First-principles data

Hg1 Mg2 Se2 (P3c1, No. 158) by r²SCAN+rVV10 → energy of formation -1.1 eV/atom
In1 Li1 Te4 Zn2 (I-42m, No. 121) by r²SCAN+rVV10 → energy of formation -0.6 eV/atom
BaY2MnO5 (Pnma) by r²SCAN+U → energy of formation -3.3 eV/atom
Li1 Mg2 Na1 O8 Sb2 (I-4, No. 82) by r²SCAN → energy of formation -2.1 eV/atom
H2 O2 Pt1 S2 Sr2 (C2/m, No. 12) by HSE → energy of formation -1.6 eV/atom
Al3 B4 O12 Tl1 (R32, No. 155) by r²SCAN+rVV10 → energy of formation -2.7 eV/atom
ordered TiGe$_{0.125}$Si$_{0.875}$ (Pm, No. 6) by r²SCAN → energy of formation -0.8 eV/atom
N3 Sc1 Ti2 (I4/mmm, No. 139) by r²SCAN → energy of formation -2.0 eV/atom
Al1 F6 Y1 (R-3, No. 148) by r²SCAN → energy of formation -4.1 eV/atom
Al1 As2 Li1 Rb2 (Cmce, No. 64) by HSE06+D3 → energy of formation -0.8 eV/atom
As22 Cr1 Mo1 Se24 Te12 (P1, No. 1) by r²SCAN+rVV10 → energy of formation -0.1 eV/atom
Ga13 In14 P28 Sb1 (R3, No. 146), NSP calculation by r²SCANh → energy of formation -0.4 eV/atom